How well do first-principles methods describe ABW-type LiZnPO4·H2O?

Density
- calculated, r²SCAN+rVV10: 2.97 g/cm³
- calculated, DFT (r2SCAN): 2.88 g/cm³
- expt.: 2.86 g/cm³ (zeolite ABW type, powder, 298 K, calculated from X-ray cell, X-ray Rietveld refinement)